Computed values

1. Na₆PBi (space group #187), (0001) biaxial strain, ε = +0.75%: PET-OMAD-S (machine-learned potential) lowest optical phonon at the zone centre (negative if imaginary) 54.58 cm⁻¹
2. GeSi7 (space group P-4m2), -2% biaxial strain in the (001) plane: DFT (PBE) lowest optical phonon at the zone centre (negative if imaginary) 99.38 cm⁻¹
3. ordered PbS₀.₁₂₅Se₀.₈₇₅ (space group #38): GFN1-xTB (tight binding) lowest optical phonon at the zone centre (negative if imaginary) 14.17 cm⁻¹
4. ZrC₂O₆ (space group #21): MACE-MPA-0 (machine-learned potential) lowest optical phonon at the zone centre (negative if imaginary) 36.80 cm⁻¹
5. Ag₂PdO₂ (space group #71), at p = 2 GPa: PET-OMat-S (machine-learned potential) lowest optical phonon at the zone centre (negative if imaginary) 35.92 cm⁻¹
6. KCdSb (space group #129): DFT (PBEsol) (remark: doubtful: the k-mesh, or the interpolation on it, may be too coarse) lowest optical phonon at the zone centre (negative if imaginary) 37.28 cm⁻¹
7. ordered Sc₀.₆In₀.₄N (space group #166), (0001) biaxial strain, ε = +0.75%: MACE-MPA-0+D3(BJ) (machine-learned potential) lowest optical phonon at the zone centre (negative if imaginary) 76.98 cm⁻¹
8. ordered Sc₀.₅In₀.₅N (space group #123): PET-OMat-S (machine-learned potential) lowest optical phonon at the zone centre (negative if imaginary) 152.5 cm⁻¹
9. MoSi2-type Au2Al (space group I4/mmm), -3% uniaxial strain along [001], other dimensions held: DFT (PBEsol) lowest optical phonon at the zone centre (negative if imaginary) 106.5 cm⁻¹
10. RuPdSi₂ (space group #4): PET-OMat-S (machine-learned potential) lowest optical phonon at the zone centre (negative if imaginary) 92.92 cm⁻¹
11. Ca₂CuO₂Br₂, free-standing 2D crystal, biaxial in-plane strain ε = +1.6%: DFT-LDA lowest optical phonon at the zone centre (negative if imaginary) 58.20 cm⁻¹
12. SnSSe, free-standing 2D crystal, biaxial in-plane strain ε = -1.6%: DFT (PBEsol) lowest optical phonon at the zone centre (negative if imaginary) 136.2 cm⁻¹